Calculated properties

| Compound | Symmetry | Case | Method | Remark | Si-29 contact hyperfine constant [MHz] | ²⁹Si anisotropic hyperfine parameter b (with A∥ = a + 2b) [MHz] |
|---|---|---|---|---|---|---|
| 3C-silicon carbide | - | B incorporated on the Si sublattice ($\mathrm{B_{Si}}$), 3C polytype, charge 0, spin 1/2, about C3v symmetry, nucleus: Si with 4 C at 1.89 Å, 4.65 Å from the atom with the most spin, mean of 3 alike | r2SCAN on HSE06 geometries | the isotropic part lacks core polarization | -2.40 | -1.06 |
| α-quartz silicon dioxide | P3$_{2}$21 | Ir interstitial defect ($\mathrm{Ir_{i}}$), charge +1, spin 1, about C2 symmetry, nucleus: Si with 4 O at 1.59 to 1.67 Å, 2.87 Å from the atom with the most spin, mean of 2 alike | DD-PBE0 on HSE06 geometries | the isotropic part lacks core polarization | 1.52 | -0.49 |
| diamond cubic silicon | - | Ge–Cr complex ($\mathrm{Ge_{Si}}$–$\mathrm{Cr_{i}}$), charge +1, spin 5/2, about C2v symmetry, nucleus: Si with 4 Si at 2.33 to 2.35 Å, 4.82 Å from the atom with the most spin, mean of 2 alike | DD-PBE0 on HSE06 geometries | the isotropic part lacks core polarization | -3.90 | -0.37 |
| beta-silicon nitride | - | vacancy–vacancy complex ($\mathrm{Vac_{N}}$–$\mathrm{Vac_{Si}}$), charge 0, spin 1/2, on the N site with 3 Si at a mean 1.73 Å, about Cs symmetry, nucleus: Si with 4 N at 1.73 to 1.74 Å, 4.04 Å from the atom with the most spin, mean of 2 alike | DFT-HSE06 | the isotropic part lacks core polarization | -1.90 | -0.54 |